sulvanite-type copper tantalum sulfide (P4̄3m), copper-site terbium
functional: r2SCAN with HSE06 band edges
remark: 4f levels left out
double donor level (+1/+2) above E$_v$: 1.20 eV
double donor level (+1/+2) below E$_c$: 1.72 eV
donor level (0/+1) above E$_v$: 2.05 eV
donor level (0/+1) below E$_c$: 0.87 eV
acceptor level (−1/0) above E$_v$: 2.72 eV
acceptor level (−1/0) below E$_c$: 0.20 eV

Y3Zr3CuTe2 (P-62m), (0001) surface, ending in Y3Cu over Zr3Te2
functional: DFT-r2SCAN
vacuum work function: 3.13 eV

RbMg$_4$Mn$_6$O$_{15}$ (Im-3m, cubic), (100)-oriented surface, outermost layer RbMn$_4$O$_7$, subsurface 4 O
functional: DFT-r2SCAN
vacuum work function: 4.37 eV

AgBO$_2$ (Cc, monoclinic), O vacancy ($\mathrm{V_{O}}$), site 4a at 0.26 0.14 0.73, in equilibrium with the phases into which the crystal would decompose
functional: r2SCAN with HSE06 band edges
remark: further charges may be stable
defect formation energy of the 0 charge state for E$_F$ at the valence band edge: 3.45 eV

TiSnO4 (I41md), O vacancy, site 8b at 0 0.2 0.24
functional: DD-RSH-CAM
remark: further charges may be stable
transition level (0/+2) above E$_v$: 3.41 eV
transition level (0/+2) below E$_c$: 1.14 eV

CaAl12O19 (P63/mmc), (10-10) surface, ending in Ca (out of CaAl6O2) over O, half a plane of O, Al6O2 (out of CaAl6O2) and 2 O
functional: DFT-r2SCAN
calculated surface band gap: 3.69 eV

wurtzite AlN (P6$_3$mc, hexagonal), N-O pair ($\mathrm{N_{i}}$–$\mathrm{O_{N}}$)
functional: DFT-r2SCAN
association energy ($\mathrm{O_{N}}^{+1}$ + $\mathrm{N_{i}}^{-1}$ ⇌ ($\mathrm{O_{N}}$–$\mathrm{N_{i}}$)$^{0}$, positive = bound): 1.25 eV

TiVN2 (P4/mmm), neutral N vacancy, site 1b at 0 0 0.5, N-rich
functional: DFT-r2SCAN
E$_{form}$: 2.40 eV